B19 PtTi [No. 51] by r2SCAN => formation enthalpy -1.00 eV per atom
PdTl2KCl5 [No. 123] by r2SCAN+rVV10 => D_calc 4.73 g/cm^3, energy relative to competing phases 47 meV per atom, cohesive energy 3.12 eV per atom
Y2Zn2Ge2Te [R-3m] by PBE => cell volume per atom 23.3 Å³/atom
InOI [No. 59], orbitals: I In O by r2SCAN+rVV10 => theoretical ΔE (lowest direct gap − fundamental gap, free-standing 1L) 0.32 eV, depth of the highest occupied state below the vacuum level in an isolated layer 6.06 eV, ΔE_vac across an isolated layer 0.00 eV, theoretical band gap increase from bulk to freestanding monolayer 0.31 eV, isolated-layer net areal moment density m/A 0 μB per nm²
Lu6MnPb2 [P-62m] by r2SCAN => formation enthalpy -0.36 eV per atom
NbCs2SF5 [No. 107] by r2SCANh => formation enthalpy -2.98 eV per atom
TlCs3F6 [No. 225] by HSE06 => theoretical E_g 5.60 eV
AlNi16Co6Lu6 [No. 156] by r2SCAN => theoretical E_g 0.00 eV
Pd3Tl2Se4 [No. 69] by r2SCAN => total magnetic moment per atom 0.00 Bohr magnetons per atom
CoZnGe2O6 [No. 15] by r2SCAN+U => maximum local moment m_max 2.62 μB, volume magnetization μ_0M 0.00 T, magnetic energy difference ΔE = E_other − E_FM (lowest-energy other order) -2 meV per magnetic atom
CaFe4As2 [P42/mnm] by r2SCAN => maximum local moment m_max 2.85 μB, volume magnetization μ_0M 1.19 T, absolute DOS spin polarization at E_F 34 %, magnetic energy difference ΔE = E_other − E_FM (lowest-energy other order) 26 meV per magnetic atom
CrTiAs [No. 189], double counting: fixed, kelvin: 600 by PBEsol+DMFT at 600 K with a fixed double counting, paramagnetic => DMFT-calculated electronic gap of the paramagnet 0.0 eV, mass enhancement m*/m from DFT+DMFT 2.5, DMFT Sommerfeld coefficient per mole of formula units 16.4 mJ/(mol K²), DMFT local moment m_loc on long timescales 1.5 μB, instantaneous local moment from dynamical mean-field theory 2.51 μB